Simulation summary

NaCl-type NpTe, iodine replacing tellurium (I(Te)), 1 in every 16 substituted by PBEsol → cell parameter a 6.097 Å, average distance from the impurity site to the 6 nearest atoms 3.063 Å, per-atom volume change ΔV/V0 -0.086 %
francium iron fluoride Fr3FeF6 [Fm-3m], (1 1 0) surface plane, d_slab = 10.1 Å by r²SCAN+rVV10 → maximum atom-resolved spin moment 4.165 μB
Ti3Ir2Si3 [Cmcm], Ag substituting for Ir, 1 in 12 by SevenNet-0 (machine-learned potential) → ΔE_sub 2.28 eV
cinnabar-type HgTe, iron replacing mercury (Fe(Hg)), 1 in every 12 substituted by PBEsol+SOC → total spin moment per cell 3.986 μB, maximum atom-resolved spin moment 3.229 μB, highest atom-resolved orbital moment mL in absolute value 0.190 μB
(1 0 1)-oriented intermetallic Mg2PdSn2 surface [I4_1/amd], d_slab = 9.1 Å by r²SCAN → surface formation energy 0.65 J m-2
lanthanum thallium iodide LaTlI, neutral lanthanum vacancy defect (Vac(La)) in a sheet, 24 atoms per supercell by PBEsol (remark: doubtful) → total spin moment per cell 0.967 μB, maximum atom-resolved spin moment 0.090 μB
intermetallic LaRhSn [P31m], bismuth replacing tin (Bi(Sn)), 1 in every 9 substituted by r²SCAN → cell parameter a 7.557 Å, c-axis lattice parameter 4.221 Å, average distance from the impurity site to the 12 nearest atoms 3.230 Å, per-atom volume change ΔV/V0 0.656 %
Hg2Mg3SSe4 [Cm] by r²SCAN → cell parameter a 7.343 Å, b 4.243 Å, c-axis lattice parameter 17.39 Å, ρ 5.089 g/cc, average nearest-neighbor distance 2.563 Å, Se–neighbour distance averaged over the 4 closest atoms 2.604 Å
hafnium tantalum gallium silicide Hf4Ta4Ga3Si [P2] by PBEsol → incompressibility 170 GPa
intermetallic Ni3Co2Pt [Pm] by r²SCAN+rVV10 → net spin moment 1.07 μB per atom
Zr2O [P-3m1], (11-20) surface, 4.9 Å film by HSE12 → near-Fermi-level density of states (DOS, window half-width ≈ 0.2 eV) 0.580 states/eV per atom
Ag5CuSn2 [Fmm2] by r²SCAN+SOC → near-Fermi-level density of states (DOS, window half-width ≈ 0.4 eV) 0.264 states/eV per atom
YScSi [I4/mmm] by AM05 → near-Fermi-level density of states (DOS, window half-width ≈ 0.2 eV) 1.286 states/eV per atom
Hf3Zr4N7 [C2/m], neutral H interstitial, 42-atom cell by r²SCAN → largest displacement of a host atom 0.168 Å
CuBiSF2 [Cmcm] by WC (remark: doubtful: it includes the strain energy of another functional's geometry) → ΔEf -1.31 eV/atom
hafnium zirconium carbide HfZr4C5 [C2/m] by r²SCAN+rVV10 → near-Fermi-level density of states (DOS, window half-width ≈ 0.4 eV) 0.137 states/eV per atom
(0 1 0)-oriented MgCdSeTe surface [Cc], d_slab = 13.2 Å by r²SCAN+D3(BJ)-ATM → surface formation energy 0.45 J m-2
(11-20)-oriented YScCSe surface [R3m], d_slab = 7.1 Å by HISS → calculated energy band gap 2.09 eV
SrCa2Zn2 [Cmmm] by PBEsol → volume 30.4 Å³/atom
barium copper oxide Ba3Cu2O5, slab model of the (010) surface, about 8 Å thick, orientation given in the ordered crystal's axes, with strontium in place of the outermost barium by PBEsol → CBM depth below vacuum 3.36 eV
antiperovskite Sr3NSb [Pm-3m] by r²SCAN → incompressibility 50 GPa
Sr5PtAg2 [C2/c], Cd substituting for Ag, 12.5% Cd by HISS → near-Fermi-level density of states (DOS, window half-width ≈ 0.4 eV) 0.529 states/eV per atom
Ti4SiC2Sb [P-6m2], neutral carbon vacancy defect (Vac(C)), 32 atoms per supercell by MS-B86bl → near-Fermi-level density of states (DOS, window half-width ≈ 0.4 eV) 0.556 states/eV per atom
Sn3S5Se [P31m], nanosheet, 2 ML by SevenNet-l3i5+D3(BJ) (machine-learned potential) → energy of cleavage 0.33 J m-2